Computed values

[r2SCAN ΔSCF on r2SCAN+rVV10 geometries] AlN(10-10) with 1 ML of NH2 on Al and 1 ML of H on N (1 ML = one per top-layer atom of that element), surface N atom (bonded to 2 H and Al, and to Zn of the adsorbate; donating an H bond to N; level with the adsorbate-free surface's top heavy atom) beside the adsorbed product of the step N-H* + ZnEt2 → N-ZnEt* + C2H6, adsorbed at an areal density of 1.08/nm² (remark: its lab check passed, but had no case like this; the product may have lower forms): binding energy E_b of the nitrogen 1s level with respect to the vacuum level of the surface without adsorbates (calibrated to one measured line) = 402.52 eV, binding energy offset of the nitrogen 1s photoemission peak from the substrate's own peak = 1.65 eV, initial-state contribution to the N 1s core-level shift relative to the substrate peak = 0.79 eV, final-state relaxation term in BE(N 1s) − BE(substrate N 1s) = 0.86 eV
[rev-vdW-DF2] the reaction MoI4* + SiI3* → MoI3* + SiI4* on Mo/Si-terminated tetragonal MoSi2(110) (remark: this method missed its lab check; close to its periodic image, so may depend on the cell's size; no saddle was found on the path; the top lies below the separated reactants or products): barrier along the proposed path, relative to the separately adsorbed reactants = 1.03 eV
[HSE06 on r2SCAN geometries] amorphous In-Zn-O with In:Zn = 5:1, 60 In atoms, quenched sample no. 4, free of defects (remark: such values missed their lab check, which had only other elements; a learned potential made the glass): average absolute nuclear quadrupole coupling constant C_Q of ¹¹⁵In across all sites = 198 MHz, average absolute nuclear quadrupole coupling constant (C_Q) of ¹¹⁵In for the 3 sites with 4-fold oxygen coordination = 275 MHz, average absolute nuclear quadrupole coupling constant (C_Q) of ¹¹⁵In for the 22 sites with 5-fold oxygen coordination = 218 MHz, average absolute nuclear quadrupole coupling constant (C_Q) of ¹¹⁵In for the 35 sites with 6-fold oxygen coordination = 179 MHz
[r2SCAN+rVV10//rev-vdW-DF2] CH3OH* → CH3O* + H* on Ru(0001) precovered with 5.9 O/nm², simulation cell of 1.02 nm² in the surface plane (remark: not checked against measurements): ΔE_r (each adsorbed species calculated separately) = 0.15 eV